Simulation summary

crystal	symmetry	case	theory	remark	result
Al1 C1 N1 Nb1	P3m1, trigonal	neutral missing Nb atom (next to 4 C), 36-atom cell, from the pure elements	PET-OMat-S (machine-learned potential)	-	ΔEf 5.70 eV
Ge1 Hf1 O4	I41/a, tetragonal	Pd substitutional on Hf, 1 in 8	LDA	doubtful: it includes the strain energy of another functional's geometry	ΔE_sub 12.19 eV
intermetallic Y2IrGa3	P63/mmc, hexagonal	Si substitutional on Ga, 1 in 18	r2SCAN+D3(BJ)-ATM+SOC	doubtful: it includes the strain energy of another functional's geometry	ΔE_sub 0.35 eV
L12-ordered Fe3Pt	-	-	HSE06	doubtful: it includes the strain energy of another functional's geometry	formation energy per atom -0.27 eV per atom